A Si dangling bond (backed by two Si and one Ge, a centre of the Pb family) near the interface of SiO<sub>2</sub> on pseudomorphic Si<sub>0.75</sub>Ge<sub>0.25</sub>(001) with the in-plane lattice constant of Si (0.9 Å into the Si0.75Ge0.25 from interface 1, total charge 0, reaction: Si• + NH3 → Si-NH2 + H) was studied in RPBE (remark: one path at one site in one model; the bonds that change differ from those named; the released atom ends up bonded, not free; may include a change elsewhere in the stack; the products have a lower arrangement; not checked against measurements), where its E<sub>FS</sub> − E(DB⁰) − E(NH<sub>3</sub>, gas) equals 0.82 eV.
a Si dangling bond (backed by two O and one Si) near the interface of SiO2 on Si(111) (1.4 Å into the amorphous SiO2 from interface 1, total charge 0, reaction: Si• + NH3 → Si-NH2 + H) was studied in HISS (remark: one path at one site in one model; the released atom ends up bonded, not free; an end point may not be fully relaxed; the path dips below its end; not checked against measurements), where its E<sub>FS</sub> − E(DB⁰) − E(NH<sub>3</sub>, gas) equals -0.71 eV.
a dangling bond on a Si atom with two Si-Ge bonds and one Si-O bond near the interface of a HfO<sub>2</sub>/SiO<sub>2</sub> gate stack on Si<sub>0.75</sub>Ge<sub>0.25</sub>(001) pseudomorphically strained to Si (0.4 Å into the Si0.75Ge0.25 from interface 4, the lower (001) face of Si0.75Ge0.25 against SiO2, total charge 0, reaction: Si• + NH3 → Si-NH2 + H) was studied in r²SCAN+rVV10 (remark: one path at one site in one model; the bonds that change differ from those named; the end was held apart, and is no minimum; the released atom ends up bonded, not free; not checked against measurements), where its E<sub>FS</sub> − E(DB⁰) − E(NH<sub>3</sub>, gas) equals -0.26 eV.